Simulation summary

Calculations on the N–As complex (N_O–As_Si) in alpha-quartz SiO2 (charge -1, spin 1/2, about C1 symmetry, nucleus: Si with 4 O at 1.61 to 1.62 Å, 3.14 Å from the atom with the most spin) with PBEsol on HSE06 geometries (remark: this charge is never the stable one) yield an atomic spin population (Voronoi partitioning) of 0.007 electrons.
With rev-vdW-DF2//r2SCAN+rVV10, we obtain for the reaction Ru(EtCp)(NC4H4) → C11H12NRu* + H* (by C-H scission; Ru(EtCp)(NC4H4) = (ethylcyclopentadienyl)(pyrrolyl)ruthenium) on Cu2O(100) with 5.6 bridging OH per nm² (a model of copper's native oxide) (1.43 nm² cell) (remark: not checked against measurements) a reaction energy from the separated reactants to the adsorbed products of -0.30 eV.
With RPBE//r2SCAN+rVV10, we obtain for a full inhibitor layer of butyltrihydroxysilane (bound by Si(nBu)(OH)3 → SiC4H11O3* + ½ H2) on bare W(110) (1.48 nm² cell, 5.4 molecules per nm²) (remark: r2SCAN+rVV10 missed its lab check on layers' densities and losses; its electronic state is in doubt) an average reaction energy per molecule of -0.20 eV and a reaction energy of putting back the most weakly held molecule of 1.26 eV.
With r2SCAN+rVV10//rev-vdW-DF2, we obtain for an adlayer of atomic H on Al/Cu-terminated θ-CuAl2(101) (1.41 nm² cell) (remark: not checked against measurements) an adsorbate formation energy averaged over the layer, 0.7 nm⁻², with the chemical potential set by H2(g) of -0.41 eV, an adsorbate formation energy averaged over the layer, 4.3 nm⁻², with the chemical potential set by H2(g) of -0.43 eV, an adsorbate formation energy averaged over the layer, 6.4 nm⁻², with the chemical potential set by H2(g) of -0.33 eV and an adsorbate formation energy averaged over the layer, 21.3 nm⁻², with the chemical potential set by H2(g) of -0.07 eV.
With RPBE on r2SCAN geometries, we obtain for Mo diffusion via vacancies in Ru [P63/mmc] (substitutional on the Ru site, paired with V_Ru) (remark: not checked against measurements) an Em (3D) of 2.13 eV, a peak energy of the highest impurity–vacancy exchange step, measured from the most strongly bound impurity–vacancy pair of 1.47 eV and a vacancy–solute binding energy, positive for attraction of 0.01 eV.
With transition-state theory on r2SCAN+rVV10, we obtain for the reaction Hf(NMe2)4 → Hf(NMe2)3* + NMe2* (Hf(NMe2)4 = tetrakis(dimethylamido)hafnium) at a full inhibitor layer of 1,3-dimethylimidazol-2-ylidene (bound by IMe → C5H7N2* + ½ H2; 3.4 per nm²) on clean copper (111) surface (in-plane cell area 1.48 nm², pressure of the gas 10 Pa) (remark: not checked against measurements; from a constrained structure, not a true saddle; the inhibitors move aside, over an unknown barrier; with estimated vibrations) a log10 A (s⁻¹), reaction from the adsorbed state, 250 °C of 9.9 and a log10 of the surface reaction rate constant relative to the adsorbed state, k in s⁻¹, T = 250 °C of -26.0.
With r2SCAN on r2SCAN+rVV10 geometries, we obtain for a surface Ga atom (bonded to 4 O, and to Cl of the adsorbate; 2.1 Å below the adsorbate-free surface's top heavy atom) beside intact adsorbed ZrCl4 on clean amorphous InGaZnO4 (adsorbed at an areal density of 0.86/nm²) (remark: one small patch, and a learned potential made the glass) a net Bader charge of the gallium atom in the ground state of 1.92 e and a final-state Bader charge of Ga, including the core-hole charge of 2.28 e.
With LAK on r2SCAN geometries, we obtain for an O atom (bonded to 2 In and 1 Ga at 1.87 to 2.16 Å) in amorphous indium-gallium oxide (1:2 In:Ga) (sample 1, generated by quenching, no defect introduced) (remark: such values missed their lab check; a learned potential made the glass) a C_Q (e²qQ/h) of ¹⁷O of 5.25 MHz.
Calculations on the gas-phase reaction Co(acnac)3 → Co(acnac)2 + acnac (acnac: 4-methylamino-3-penten-2-onato) with a collision-limit estimate on ωB97M-V//PBE0-D3(BJ) (remark: not checked against measurements; the functionals disagree widely; a ground state's spin is unsure) yield a log10 of the upper-bound first-order rate constant (s⁻¹) in the high-pressure limit at 200 °C of 3.9, a log10 of the upper-bound first-order rate constant (s⁻¹) in the high-pressure limit at 300 °C of 7.4 and a log10 of the upper-bound first-order rate constant (s⁻¹) in the high-pressure limit at 400 °C of 9.8.
Calculations on Cl on O's site in amorphous In-Ga-Zn oxide (In:Ga:Zn = 2:2:1) (at an O site originally bonded to Zn at 1.91 Å, In at 2.14 Å, In at 2.18 Å, In at 2.25 Å) with HSE06 (remark: a learned potential made the glass; not checked against measurements; one site in one model) yield a (-1/+1) CTL below the CBM of -0.74 eV.
Calculations on the Mo(NH2)Br(ad) → Mo(HBr)(NH)(ad) step on the Mo/N termination of β-Mo2N(001) with r2SCAN+rVV10//rev-vdW-DF2 (remark: the same calculation in rev-vdW-DF2 missed its lab check; the program warned about an electronic state; only an estimate, as no saddle converged) yield an activation energy from the adsorbed reactant of 2.95 eV.
With r2SCAN + T-matrix, we obtain for a Na-on-Ga substitution (Na_Ga) in GaAs (defect charge of -2) (remark: not checked against measurements; the defect's scattering is probably a little low; a weak resonance can come from the cell's size) a resonance frequency for phonon scattering of 1.5 THz.
With r2SCAN+rVV10, we obtain for an isolated slab with 6 metal-atom layers built from bulk ferroelectric Pca21 HfO2 in the (001) orientation (1 × (2 Cl in place of one O) on each side of the 26 Å² cell, polar c-axis, sides named by the as-cut polarization direction) (remark: not checked against measurements) a bulk energy difference ΔE, parent phase minus monoclinic (P21/c) phase of 44.8 meV per cation.
With B3LYP-D4/C-PCM, we obtain for the aqueous cleavage of the Si-O bond of Si(OH)3-OSi(OH)3 (a cluster model of SiO2) by water (helped by acetic acid) (3 further explicit waters, etchant at 1 mol/L, associative path) (remark: this method missed its lab check) a ΔG at 25 °C from the lower to the upper of the two points defining the ωB97M-V barrier of 75.2 kJ/mol.
Calculations on TiO2:Er,Ta (rutile, 1 Er_Ti + 1 Ta_Ti in 8 f.u.) (lowest in energy of the arrangements tried, relaxed to σij = 0, Cm space group) with HSE06 on r2SCAN+rVV10 geometries (remark: not checked against measurements; 4f levels left out) yield a computed band gap Eg of 3.60 eV.
With B3LYP-D4/C-PCM with 12 explicit outer waters, we obtain for the aqueous [Co(NH2OH)2(H2O)4]²⁺ ion (octahedral, quartet, ligand bound by 1 O on N and 1 amine N, protonated at O on N and amine N; ligand, in any protonation state: hydroxylamine) a mean bond length from Co to the ligand's O on N of 2.091 Å, an average Co–N(amine) bond length of 2.159 Å, a mean cobalt–oxygen distance for inner-sphere water ligands of 2.150 Å, a total number of HBs donated to the outer solvating waters of 10 and a total number of HBs accepted from the outer solvating waters of 4.
Calculations on La2C2Cl [C2/c] (structure optimized with r2SCAN, axes chosen so that a > c > b) with LAK yield a resistivity-mean free path product ρλ in the constant-λ approximation (from the orientationally averaged conductivity) of 40.8 ×10⁻¹⁶ Ω m².
Calculations on the gas-phase dissociative ionization e⁻ + MoO2Cl2(NHMe2) → MoO2Cl(NHMe2)⁺ + Cl + 2 e⁻ with ωB97M-V//ωB97X-D3(BJ) (remark: not checked against measurements) yield a reaction threshold energy from thermochemistry at 0 K of 10.53 eV.
With optB88-vdW//rev-vdW-DF2, we obtain for the reaction MoF5(g) + 5/3 NH3(g) → Mo(s) + 5/6 N2(g) + 5 HF(g) (remark: this method missed its lab check, putting depositions too far uphill) an electronic energy change of the reaction, ΔE of 2.32 eV, a reaction free energy at 200 °C with each gas at 1 bar of 0.27 eV, a reaction free energy at 300 °C with each gas at 1 bar of -0.12 eV and a reaction free energy at 400 °C with each gas at 1 bar of -0.51 eV.
With LAK on r2SCAN geometries, we obtain for a Zn atom (bonded to 4 O at 1.90 to 2.16 Å) in amorphous indium gallium zinc oxide with an atomic ratio of In:Ga:Zn = 5:1:6 (sample 2, generated by quenching, no defect introduced) (remark: such values missed their lab check; a learned potential made the glass; the sign means little, as η is near 1) a ⁶⁷Zn quadrupolar coupling constant C_Q of -23.6 MHz.
With HSE06 on r2SCAN geometries, we obtain for an In atom (bonded to 4 O at 2.05 to 2.15 Å) in amorphous In-Ga-Zn oxide (In:Ga:Zn = 10:1:1) (defect-free, quenched sample 3) (remark: such values missed their lab check, which had only other elements; a learned potential made the glass) a C_Q (e²qQ/h) of ¹¹⁵In of 204 MHz.
With ωB97M-V/SMD//B3LYP-D4, we obtain for the third intermediate in the aqueous cleavage of the Si-N bond of Si(NH2)3-NHSiH3 (a cluster model of silicon nitride) by HF with H3PO4 (3 further explicit waters, etchant at 1 mol/L, its parts already together, associative path; at this point: adduct) a Wiberg bond order (WBO) of the silicon–nitrogen bond to the leaving group of 0.69, a partial charge on the central Si from IAO population analysis of 1.77 e and an IAO charge on the leaving N of -1.20 e.
Calculations on the (211) surface of CoSi2 [Fm-3m] with rev-vdW-DF2 (remark: not checked against measurements) yield a surface energy per unit area of 2.06 J m⁻².
With r2SCAN-D4//ωB97X-D3(BJ) (ωB97X-V for some structures), we obtain for the product adduct in the gas-phase ligand-exchange reaction of MoF5 with AlCl3 to give MoClF4 and AlCl2F (doublet spin state) (remark: not checked against measurements) a 298 K enthalpy referenced to the isolated reactants of -184.5 kJ/mol.
Calculations on a substrate-free Hf0.5Zr0.5O2 film 8 cation layers thick, cut parallel to the (001) plane of the tetragonal P42/nmc crystal (indices based on a 3.6 × 3.6 × 5.2 Å unit cell, layered Hf/Zr ordering, bare surfaces) with one-shot HSE06 on r2SCAN+rVV10 orbitals and geometries (remark: not checked against measurements) yield a surface energy per unit area (mean of both faces) of 1.30 J m⁻², an energy difference E − Em (m: bulk monoclinic P21/c phase) of 385.3 meV per cation and a bulk energy difference ΔE, parent phase minus monoclinic (P21/c) phase of 125.5 meV per cation.
Calculations on La-substituted wurtzite Al0.75Sc0.25N (16.7% cation-site substitution) ((0001) film, -3% biaxial strain, one Al28Sc12La8N48 SQS, single-domain) with LDA (remark: not checked against measurements) yield a second-order elastic constant C11 of 212 GPa, a second-order elastic constant C12 of 139 GPa, a second-order elastic constant C13 of 118 GPa, a second-order elastic constant C33 of 261 GPa and a second-order elastic constant C44 of 43 GPa.
Calculations on the aqueous cleavage of the Si-Cl bond of Si(SiH3)3-Cl (a cluster model of silicon after a halogen's etch) by F⁻ (2 further explicit waters, etchant at 1 mol/L, associative path) with ωB97M-V/SMD//B3LYP-D4 (remark: this method missed its lab check; rough, as its top isn't a saddle) yield a Gibbs free energy of activation ΔG‡ at 25 °C for the greatest climb from the reactants or any previously reached minimum of 43.0 kJ/mol and a log10 of the Eyring rate constant per bond (s⁻¹) at 25 °C and 1 M etchant of 5.3.
Calculations on a Cl atom (bonded to Si of the surface) of reacted HfCl4 (split into Cl3FHf (with F from the slab, on F) and Cl (on Si)) on Si(100)-(2×1), with one F on each dimer atom (coverage 0.85 per nm²) with HSE06 ΔSCF on r2SCAN+rVV10 geometries (remark: its lab check passed, but had no case like this; other products may be lower) yield a Cl 2p3/2 core ionization energy (relative to the vacuum level of the surface with no adsorbate, calibrated using one experimental peak) of 205.07 eV.
Calculations on the gas-phase dissociative ionization e⁻ + SiClBr → SiBr⁺ + Cl + 2 e⁻ with PBE0-D3(BJ)//ωB97X-D3(BJ) (remark: not checked against measurements) yield a reaction threshold energy from thermochemistry at 0 K of 11.74 eV.
With CCSD(T)//PBE0-D3(BJ), we obtain for the gas-phase reaction BMe2(OEt) → BHMe2 + MeCHO (remark: not checked against measurements) a one-step enthalpic barrier at 298 K of 224.2 kJ/mol.
With HSE06, we obtain for the O–C complex (O_i–C_N) in β-Si3N4 (charge-state-specific ground-state geometry) (remark: not checked against measurements) a V_rel (q = +1, EF = VBM) of 12.9 Å3, a relaxation volume for q = +1, EF at the CBM of 15.1 Å3, a strain derivative of the defect formation energy, dE_f/dε, for biaxial tension in the (001) plane, q = +1, EF at the VBM of -495 meV/%, a dE_f/dε for uniaxial stress ∥ [100] (ε > 0 in tension, q = +1, EF = E_VBM, min. over orientations) of -180 meV/% and a formation energy change per unit tensile strain under [100] uniaxial stress, highest value over orientations, q = +1, EF at the valence band maximum of -102 meV/%.
With TASK on r2SCAN+rVV10 geometries, we obtain for a shorted capacitor of polar (Pca21) ZrO2 (001) between Ru(0001) electrodes (8 cation planes thick, hcp Ru strained to fit the film, abrupt single-domain model, polarization counted from cubic fluorite) (remark: the same calculation in r2SCAN+rVV10 missed its lab check; the electrode is strained by up to 5.5%; includes any change in the interface's bonding) a Φn(P away from electrode) − Φn(P toward electrode) of -0.25 eV.